Computed values

At the r²SCAN level, the (110) surface of MgScCu2 (Fm-3m) (6.7 Å film) shows a density of states N(E) averaged over approximately EF ± 0.2 eV of 0.647 states/eV per atom.
At the r²SCAN level, hexagonal HfMn2O3 (P-62c, hexagonal) shows a density of states N(E) averaged over approximately EF ± 0.4 eV of 0.269 states/eV per atom, a spin polarisation near the Fermi level of -84.83 %, a highest spin magnetic moment among all atomic sites of 4.086 μ_B and a HfO–MnO mixing energy (P-62m endmembers as reference) of -146.0 meV atom⁻¹.
At the vdW-DF3-opt2 level, a (001) slab of monoclinic La2NiAu2 (C2/m, monoclinic) (10.5 Å film) shows an electron work function of 3.25 eV.
At the r²SCAN+D3(BJ) level, orthorhombic Mg5Sb (Cmmm, orthorhombic) shows a volume per atom of 22.0 Å³ per atom.
At the GAM level, Br(Cl) (site 1 of 2) in tetragonal Rb2ReFCl5 (I4mm, tetragonal) (1 in 20) shows a total magnetic moment per cell of 12 μ_B and a highest spin magnetic moment among all atomic sites of 2.340 μ_B.
At the PBEsol+DMFT level, CuAgRhI6 (R3) shows a largest paramagnetic-state d-shell local moment at long times of 0.058 μ_B, a largest instantaneous d-electron local moment of 1.141 μ_B and a ratio of the quasiparticle effective mass to the band mass of 1.009.
At the r²SCAN+rVV10 level, N substituting for Se (site 2 of 2) in Mo4SSe2Te5 (Cm) (1 in 4) shows a substitution energy of 1.41 eV.
According to r²SCAN+SOC, Na(Ca) (next to 8 Ge and 4 Pt) in hexagonal Ca2PtGe3 (P6/mmm, hexagonal) (1 in 8) has a density of states N(E) averaged over approximately EF ± 0.4 eV of 0.266 states/eV per atom.
At the r²SCAN level, the (11-20) surface of V2GaC (R-3m) (5.8 Å film) shows an electron work function of 4.00 eV.
According to r²SCAN+D4, Si(B) (site 5 of 5) in kurgantaite (SrCaH2B5O10Cl) (1 in 10) has a total magnetic moment per cell of 1 μ_B and a highest spin magnetic moment among all atomic sites of 0.242 μ_B.
According to SCAN, the (11-20) surface of MgPb3SnS5 (R3m) (6.1 Å film) has an E_vac − E_CBM of 3.95 eV.
According to HSE, a (11-20) slab of double perovskite La2FeCoO6 (R-3, rhombohedral) (5.4 Å film) has an IP of 5.91 eV.
According to GGA-PBEsol, Cu(Ge) in L12 Mn3Ge (Pm-3m, cubic) (1 in 8) has a density of states N(E) averaged over approximately EF ± 0.4 eV of 1.213 states/eV per atom, a spin polarisation near the Fermi level of 46.08 %, a total magnetic moment per cell of 37.05 μ_B and a highest spin magnetic moment among all atomic sites of 1.721 μ_B.
At the GAM level, a neutral Ge vacancy (site 7 of 9) in Sn5Ge9Si2 (Cm) (48-atom cell) shows a density of states N(E) averaged over approximately EF ± 0.4 eV of 0.164 states/eV per atom.
According to HLE16, trigonal NaPdO6I (P312, trigonal) has a calculated band gap of 1.58 eV.
According to GGA-PBEsol, P substituting for Si (next to 2 Ge and 2 Si) in Si2GeSn (I212121) (1 in 16) has a substitution energy of 0.29 eV.
According to r²SCAN, In(Ga) in orthorhombic lanthanum gallate (Pnma, orthorhombic) (1 in 8) has a substitution energy of 1.32 eV.
According to r²SCAN+SOC, Br(Cu) in cubic copper(I) tetracyanoborate (CuBC4N4) (P-43m, cubic) (1 in 4) has a substitution energy of 3.16 eV.
At the GGA-PBEsol level, Fe(Al) (11-fold site) in delta-Al3Ni2 (1 in 18) shows a density of states N(E) averaged over approximately EF ± 0.4 eV of 0.380 states/eV per atom, a spin polarisation near the Fermi level of -11.61 %, a total magnetic moment per cell of 3.191 μ_B and a highest spin magnetic moment among all atomic sites of 2.720 μ_B.
At the PET-MAD-S 1.6 (machine-learned potential) level, monoclinic tungsten diarsenide (WAs2) (C2/m, monoclinic) shows a volume per atom of 17.1 Å³ per atom.
According to HSE, Fe(Cr)⁰ in rhombohedral Mn2Cr3FeO8 (R-3m, rhombohedral) (28-atom cell) has a calculated widest band gap in the vicinity of the Fermi level of 2.132 eV, a calculated gap between the highest occupied and lowest unoccupied levels of 2.132 eV, a total magnetic moment per cell of 10 μ_B and a highest spin magnetic moment among all atomic sites of 4.167 μ_B.
At the HSE level, Ge(Sb) (site 2 of 2) in trigonal Ga6P3AsSb2 (P3m1, trigonal) (1 in 6) shows a calculated widest band gap in the vicinity of the Fermi level of 0.298 eV and a calculated gap between the highest occupied and lowest unoccupied levels of 0.000 eV.
At the TASK level, orthorhombic YNiAl2 (Cmmm, orthorhombic) shows a density of states N(E) averaged over approximately EF ± 0.2 eV of 0.507 states/eV per atom.
According to GGA-PBEsol, a (0001) slab of rhombohedral W3Mo2 (R-3m, rhombohedral) (13.6 Å film) has a density of states N(E) averaged over approximately EF ± 0.2 eV of 0.615 states/eV per atom.
According to r²SCAN+rVV10, Pb(Ga) (site 1 of 2) in monoclinic InGaAlP3 (Pm, monoclinic) (1 in 4) has a substitution energy of 2.10 eV.
According to PET-OMAD-S (machine-learned potential), YScPt (P-62m) has a lowest optical phonon frequency at Γ (imaginary shown as negative) of 65.83 cm⁻¹.
According to r²SCAN, an atomically thin sheet of Sb3AsS6 (remark: doubtful: it relaxed to a cell whose proportions differ from the given one's by over 8%) has an IP of 5.74 eV.
According to HSE, tetragonal Zr5Ag (P4/mmm, tetragonal) has a density of states N(E) averaged over approximately EF ± 0.4 eV of 0.859 states/eV per atom.
According to rVV10, HfSnPtS6 (P312) has a c44 of 5.62 GPa.
At the r²SCAN+D3(BJ) level, Sb(Se) (site 4 of 7) in triclinic Hf2Zr3Se7Te3 (P1, triclinic) (1 in 14) shows a unit-cell edge length a of 3.822 Å, a b-axis lattice constant of 9.234 Å, a c-axis lattice parameter of 12.00 Å, an average distance from the dopant site to its 3 nearest neighbors of 2.890 Å and a per-atom volume change ΔV/V0 of -0.542 %.
According to MACE-MPA-0 (machine-learned potential), Sn(Bi) in orthorhombic bismuth tantalate (BiTaO4) (Pnc2, orthorhombic) (1 in 4) has a substitution energy of 0.10 eV.
At the HISS level, Cd(Ga) in monoclinic Y3Pd4Ga4 (C2/m, monoclinic) (1 in 12) shows a density of states N(E) averaged over approximately EF ± 0.4 eV of 0.412 states/eV per atom.